Computed values

With PBEsol, we obtain for InBAlAs3 (Cm) a mean atomic volume of 21 A^3/atom.
With PBEsol, we obtain for Cu$_{4}$SbAs (P4mm) (-2% uniaxial deformation along [100]) a mean atomic volume of 15 A^3/atom.